formula & system & method & quadrupole coupling eQVzz/h of ⁶⁷Zn [MHz] & field-gradient asymmetry η & net spin on the atom (in its Voronoi cell) [electrons] \\
\hline
ZnO & Na–Na defect pair (Na(Zn)–Na(Zn)), charge -1, spin 1/2, about Cs symmetry, nucleus: Zn with 4 O at 1.96 to 1.98 Å, 4.81 Å from the atom with the most spin, mean of 2 alike & DFT-HSE06 & -3.49 & 0.81 & 0.000 \\